DFT results

Co3V [R-3m] by r2SCAN+rVV10 → DOS near E_F (about ±0.4 eV) 0.849 states/eV per atom
YSb4Te7 [P-3m1] by MS0 → DOS near E_F (about ±0.4 eV) 0.377 states/eV per atom
Ni4PtFe3 [R-3m], V_Pt^0 defect, periodic cell with 32 atoms by r2SCAN → DOS near E_F (about ±0.4 eV) 0.774 states/eV per atom, near-E_F spin polarization -65.57 %, net spin magnetic moment per cell 49.09 μ_B, maximum local spin moment 3.092 μ_B
ordered Mg0.2Zn0.8Rh [P4/mmm] by HSE06 (remark: doubtful: the average over energy may be far from the value at the Fermi level itself, and can even change the other way) → DOS near E_F (about ±0.4 eV) 0.363 states/eV per atom
α-SnO [P4/nmm], Mn substituting for Sn, 1 in 16 by rVV10 → DOS near E_F (about ±0.4 eV) 0.051 states/eV per atom, near-E_F spin polarization 48.43 %, net spin magnetic moment per cell 4.996 μ_B, maximum local spin moment 4.029 μ_B
CuPd2Mg [I4/mmm], Pt_Pd defect (site 1 of 2), on 1 of 16 sublattice sites by PBEsol → DOS near E_F (about ±0.4 eV) 0.250 states/eV per atom
CaLaPt2Ni6B2 [P6/mmm], neutral La-on-Pt antisite, 36-atom cell by AM05 → DOS near E_F (about ±0.4 eV) 0.413 states/eV per atom
LaScAgGa [F-43m], neutral Sc-on-La antisite, 32-atom cell by vdW-DF2 → DOS near E_F (about ±0.4 eV) 0.969 states/eV per atom
InSr3O [Pm-3m], V_Sr^0 defect, periodic cell with 40 atoms by PBEsol → DOS near E_F (about ±0.4 eV) 0.701 states/eV per atom
In3NAsSb [Imm2], S_N defect, on 1 of 5 sublattice sites by r2SCAN → DOS near E_F (about ±0.4 eV) 0.134 states/eV per atom
Cu5Hg2Al [Fmmm] by PBEsol → DOS near E_F (about ±0.4 eV) 0.246 states/eV per atom
SnTaTi2 [P4_2/mmc], Mn_Ti defect, on 1 of 16 sublattice sites by r2SCAN (remark: doubtful: the cells may be in different spin or electronic states, so their differences needn't come from the stated change) → DOS near E_F (about ±0.4 eV) 1.062 states/eV per atom, net spin magnetic moment per cell 8.624 μ_B
Nb2CN [P-6m2], neutral N-on-C antisite, 32-atom cell by HSE06 → DOS near E_F (about ±0.4 eV) 0.306 states/eV per atom
Ir4Ni [R-3m], Ag substituting for Ni, 1 in 7 by MS-B86bl → DOS near E_F (about ±0.4 eV) 1.046 states/eV per atom
ScCuIn [P31m], neutral Cu vacancy (next to 6 In and 3 Sc), 27-atom cell by OFR2 → DOS near E_F (about ±0.4 eV) 0.521 states/eV per atom
BiAg8Ca2Sb [P-4m2] by PBEsol → DOS near E_F (about ±0.4 eV) 0.338 states/eV per atom, enthalpy of mixing ΔH_mix from the F-43m end members CaAg4Bi and CaAg4Sb -0.806 meV/atom
Pt7Rh2 [P-31m], V_Pt^0 defect (next to 10 Pt and 2 Rh), periodic cell with 27 atoms by PBEsol → DOS near E_F (about ±0.4 eV) 1.493 states/eV per atom
Ga3NiSr [I4mm] by r2SCAN+rVV10 → DOS near E_F (about ±0.4 eV) 0.473 states/eV per atom
Pd6ZrLa [P4/mmm] by v2-sregTM → DOS near E_F (about ±0.4 eV) 0.203 states/eV per atom
Ti3Mo2Si3 [Amm2] by LDA → DOS near E_F (about ±0.4 eV) 0.765 states/eV per atom
Ti3VN4 [Cmmm] by mBEEF → DOS near E_F (about ±0.4 eV) 0.481 states/eV per atom
Sn3TiS5Se3 [P1], V_Se^0 defect (site 2 of 3), periodic cell with 24 atoms by optB86b-vdW → DOS near E_F (about ±0.4 eV) 0.217 states/eV per atom
Sn3Ti5 [P6_3/mcm], Ta_Ti defect (15-fold site), on 1 of 20 sublattice sites by HSE06 → DOS near E_F (about ±0.4 eV) 0.541 states/eV per atom
SnNi2Sb [Pmmn], Al_Sb defect, on 1 of 8 sublattice sites by vdW-DF2 → DOS near E_F (about ±0.4 eV) 0.485 states/eV per atom
RuTiBa2O6 [I4/mmm] by PBEsol → DOS near E_F (about ±0.4 eV) 0.307 states/eV per atom, near-E_F spin polarization -39.47 %, maximum local spin moment 1.140 μ_B
HfRh4Zn2Ga [P4/mmm], neutral Hf vacancy, 32-atom cell by r2SCAN+SOC → DOS near E_F (about ±0.4 eV) 0.373 states/eV per atom
NiCoTi2Si2 [Pmc2_1] by r2SCAN (remark: doubtful: the average over energy may be far from the value at the Fermi level itself, and can even change the other way) → DOS near E_F (about ±0.4 eV) 0.672 states/eV per atom
ZrPtGe [Pnma] by r2SCAN → DOS near E_F (about ±0.4 eV) 0.239 states/eV per atom
Al4Ga3CuBa2 [C222], Pb_Ga defect (5-fold site), on 1 of 9 sublattice sites by PBEsol → DOS near E_F (about ±0.4 eV) 0.357 states/eV per atom
Zn4FeSc [F-43m], V_Sc^0 defect, periodic cell with 24 atoms by r2SCAN → DOS near E_F (about ±0.4 eV) 0.326 states/eV per atom, near-E_F spin polarization -40.19 %, net spin magnetic moment per cell 7.114 μ_B, maximum local spin moment 2.817 μ_B
Ag14PdPt [Amm2] by PBEsol → DOS near E_F (about ±0.4 eV) 0.316 states/eV per atom
Al5Ru6Ti [I4/mmm], Al_Ru^0 defect (next to 6 Al and 2 Ti), periodic cell with 24 atoms by r2SCAN (remark: doubtful) → DOS near E_F (about ±0.4 eV) 0.473 states/eV per atom